According to TASK on r2SCAN+rVV10 geometries, 2H-MoTe2 (P63/mmc) with Nb on 2% of the Mo sites (2.6×10²⁰ cm⁻³) (bulk layered crystal, periodic array of neutral dopants, at the undoped r2SCAN+rVV10 lattice, no spin-orbit coupling) (remark: the same calculation in HSE06 missed its lab check) has a c-axis optical mass m*_opt (undoped host, rigid bands, same hole concentration) of 1.67 mₑ and a m*_opt ⊥ c (rigid-band model of the undoped host at the same hole density) of 0.932 mₑ.
According to HSE06 on r2SCAN+rVV10 geometries, HfS₂(P-3m1):Cl_S 5.56%, 1.7×10²¹ cm⁻³ (bulk layered compound, periodic impurities in the neutral charge state, lattice vectors from r2SCAN+rVV10 before doping, SOC off) (remark: this method missed its lab check) has a conductivity effective mass along c (pristine host, rigid-band model, same electron density) of 8.72 mₑ and a free-carrier optical mass for light polarized perpendicular to c (rigid-band host, equal electron concentration) of 0.466 mₑ.
According to r2SCAN meta-GGA, rutile GeO₂:Sb (P42/mnm) with Sb_Ge on 4.17% of Ge sites, 1.5×10²¹ cm⁻³ (periodically repeated neutral dopants, lattice constants fixed at the undoped r2SCAN values, no SOC) (remark: the same calculation in HSE06 missed its lab check) has a conductivity effective mass along c (pristine host, rigid-band model, same electron density) of 0.430 mₑ and a free-carrier optical mass for light polarized perpendicular to c (rigid-band host, equal electron concentration) of 0.530 mₑ.
At the r2SCAN meta-GGA level, ZnO:Ce (P6₃mc) with [Ce] = 8.8×10²⁰ cm⁻³ (2.08% of Zn sites) (periodic array of neutral dopants, undoped r2SCAN lattice, site symmetry m, no SOC) (remark: the same calculation in HSE06 missed its lab check; another form is close in energy, and other methods may prefer it; the relaxation didn't fully converge) shows a conductivity effective mass along c (pristine host, rigid-band model, same electron density) of 0.425 mₑ and a free-carrier optical mass for light polarized perpendicular to c (rigid-band host, equal electron concentration) of 0.444 mₑ.